Calculated properties

ordered Sn$_{0.25}$Si$_{0.75}$ (space group P3m1), at p = 6 GPa by rev-vdW-DF2 => density of states within about 0.4 eV of the Fermi level 0.167 states/eV per atom
IrPtO$_{4}$ (space group Cmmm) by WC => density of states within about 0.2 eV of the Fermi level 0.657 states/eV per atom
TiW$_{3}$C$_{2}$N$_{2}$ (space group P3m1), +1.6% uniaxial deformation along [1-100] by PBEsol => volume 10.2 Å³ per atom
Mn$_{3}$S$_{2}$Te (space group P3m1), in the Cd$_{3}$S$_{2}$Te lattice by PBE => mean distance to the nearest neighbour 2.581 Å, mean distance from the Mn site to its 4 nearest neighbours 2.673 Å
B2 nickel monoaluminide (space group Pm-3m), biaxially strained by +0.75% in the (001) plane by revPBE => density of states within about 0.2 eV of the Fermi level 0.439 states/eV per atom, mean Fermi velocity 7.093 10⁵ m/s, energy relative to the unstrained cell 0.476 meV/atom, mean in-plane stress, positive in tension 1.003 GPa
TlCu$_{2}$TaS$_{4}$ (space group Ama2), biaxially strained by +2.4% in the (001) plane by HSEsol => theoretical band gap 2.73 eV
AlGa$_{3}$P$_{3}$N (space group R3m) by PET-OMAD-S (machine-learned potential) => bulk modulus 96 GPa
MgAl (space group R-3m), -3% uniaxial deformation along [1-100] by MEAM (force field) => energy relative to the unstrained cell 3.269 meV/atom, uniaxial stress, positive in tension -1.773 GPa